First-principles data

antiperovskite BiNSr3
functional: r²SCAN, of the electrons alone, at long wavelengths
birefringence δ: 0.000
index of refraction (n): 3.043

Ba2O6PaY (space group Fm-3m, No. 225)
functional: r²SCAN, of the electrons alone, at long wavelengths
birefringence δ: 0.000
index of refraction (n): 2.010

BaPb2Cl3F3 (space group P-62m)
functional: HSE06, of the electrons alone, at long wavelengths
birefringence δ: 0.143
index of refraction (n): 1.978

LiS8Sb5 (space group P-1, No. 2)
functional: r²SCAN, of the electrons alone, at long wavelengths
birefringence δ: 0.547
index of refraction (n): 3.159

Tl2C2O4 (space group P21/c)
functional: r²SCAN, of the electrons alone, at long wavelengths
birefringence δ: 0.297
index of refraction (n): 2.040

CdC2O4 (space group P21/c)
functional: r²SCAN, of the electrons alone
birefringence δ: 0.250
index of refraction (n): 1.732

Br3LiSn (space group R3c, No. 161)
functional: r²SCAN, of the electrons alone, at long wavelengths
birefringence δ: 0.038
index of refraction (n): 2.087

BeF2 (space group I-43m, No. 217)
functional: r²SCAN, of the electrons alone, at long wavelengths
birefringence δ: 0.000
index of refraction (n): 1.243
expt.: BeF2 (amorphous): refractive index = 1.275 (at 589 nm)

BiPb2Te4Tl (space group C2/m, No. 12)
functional: r²SCAN, of the electrons alone, at long wavelengths
birefringence δ: 0.302
index of refraction (n): 4.859

In2S3 (space group I41/amd)
functional: r²SCAN, of the electrons alone, at long wavelengths
birefringence δ: 0.004
index of refraction (n): 2.520
expt.: In2S3 (γ, P-3m1): refractive index = 3.06 (300 K, As-doped)

Ba2SrI6 (space group I4/mmm)
functional: r²SCAN, of the electrons alone
birefringence δ: 0.003
index of refraction (n): 1.903

Cu3Na3P2 (space group P-3m1, No. 164)
functional: r²SCAN, of the electrons alone, at long wavelengths
birefringence δ: 0.962
index of refraction (n): 2.878

CuBC4N4 (space group P-43m)
functional: r²SCAN, of the electrons alone, at long wavelengths
birefringence δ: 0.000
index of refraction (n): 1.773

CsMoNbO6 (space group Ima2, No. 46)
functional: HSE06, of the electrons alone, at long wavelengths
birefringence δ: 0.188
index of refraction (n): 2.034

Au2C4N4Pb (space group I4/mmm, No. 139)
functional: r²SCAN, of the electrons alone
birefringence δ: 0.054
index of refraction (n): 2.332

Br5HgTl3 (space group I4/mcm, No. 140)
functional: r²SCAN, of the electrons alone
birefringence δ: 0.002
index of refraction (n): 2.298

BiCl2O2Y (space group P21/m, No. 11)
functional: r²SCAN, of the electrons alone, at long wavelengths
birefringence δ: 0.186
index of refraction (n): 2.104

CsYZnTe3 (space group Cmcm)
functional: r²SCAN, of the electrons alone, at long wavelengths
birefringence δ: 0.409
index of refraction (n): 2.464

FrLaO2 (space group P63/mmc, No. 194)
functional: HSE06, of the electrons alone, at long wavelengths
birefringence δ: 0.068
index of refraction (n): 1.961

BiClTe (space group P63mc, No. 186)
functional: r²SCAN, of the electrons alone, at long wavelengths
birefringence δ: 0.811
index of refraction (n): 2.882

Cd3Cl2O8Te3 (space group P21212, No. 18)
functional: r²SCAN, of the electrons alone, at long wavelengths
birefringence δ: 0.201
index of refraction (n): 2.112

SrBPO5 (space group P3121)
functional: r²SCAN, of the electrons alone, at long wavelengths
birefringence δ: 0.019
index of refraction (n): 1.653

BaAg2SiSe4 (space group I-42m)
functional: r²SCAN, of the electrons alone, at long wavelengths
birefringence δ: 0.242
index of refraction (n): 2.577

Ba3K3P2Sb (space group P-62m, No. 189)
functional: r²SCAN, of the electrons alone, at long wavelengths
birefringence δ: 0.028
index of refraction (n): 2.691

F3STa (space group Immm, No. 71)
functional: r²SCAN, of the electrons alone, at long wavelengths
birefringence δ: 2.705
index of refraction (n): 2.903

KNaP2O6 (space group P1)
functional: r²SCAN, of the electrons alone, at long wavelengths
birefringence δ: 0.029
index of refraction (n): 1.501

ClScTe (space group P42/mmc, No. 131)
functional: r²SCAN, of the electrons alone, at long wavelengths
birefringence δ: 0.667
index of refraction (n): 2.523

K2CuP (space group Cmcm)
functional: r²SCAN, of the electrons alone, at long wavelengths
birefringence δ: 0.580
index of refraction (n): 2.406

Br2SSn2 (space group P-3m1, No. 164)
functional: r²SCAN, of the electrons alone, at long wavelengths
birefringence δ: 0.647
index of refraction (n): 2.827

K3NaAu2P2 (space group Pm)
functional: r²SCAN, of the electrons alone, at long wavelengths
birefringence δ: 0.922
index of refraction (n): 2.653

K2S2Se (space group Cmc21, No. 36)
functional: r²SCAN, of the electrons alone, at long wavelengths
birefringence δ: 0.582
index of refraction (n): 2.139

Cl4NaOTa (space group C2, No. 5)
functional: r²SCAN, of the electrons alone, at long wavelengths
birefringence δ: 0.133
index of refraction (n): 1.890